Computed values

crystal; space group; case; method; mean outward relaxation of the nearest neighbours around the defect [Å]; largest displacement of a host atom [Å]
SiSn; Imm2, orthorhombic; neutral vacant Sn site (site 3 of 3), supercell of 30 atoms; DFT-LDA; -0.780; 2.520